PdNi3Si4 (Pm)
functional: PBEsol
average Pd-site bond length (6 nearest neighbors): 2.449 angstrom

Ru2PtPdSi4 (Pm)
functional: PBE
average Pd-site bond length (6 nearest neighbors): 2.496 angstrom

PdNi3Ge2Si2 (Pm)
functional: PBE
average Pd-site bond length (6 nearest neighbors): 2.529 angstrom